Calculated properties

When gaseous MnH (name: manganese monohydride) is calculated with B2GP-PLYP-D3(BJ)//ωB97X-D3(BJ) (remark: not checked against measurements), the anion vertical electron detachment energy (VEDE) is 0.70 eV.
When gaseous Fe(CO)3(CNMe) (name: tricarbonyl(methyl isocyanide)iron) is calculated with r²SCAN-D4//ωB97X-D3(BJ) (remark: not checked against measurements), the anion vertical electron detachment energy (VEDE) is 2.80 eV.
When gaseous MeNO2 (name: nitromethane) is calculated with B2GP-PLYP-D3(BJ)//ωB97X-D3(BJ) (remark: not checked against measurements), the anion vertical electron detachment energy (VEDE) is 0.82 eV.
We ran ωB97M-V//ωB97X-D3(BJ) on gaseous Hf(OMe)3(SMe) (name: (methanethiolato)trimethoxohafnium) (remark: not checked against measurements; the ion is at best metastable) and found that its anion vertical electron detachment energy (VEDE) is 1.14 eV.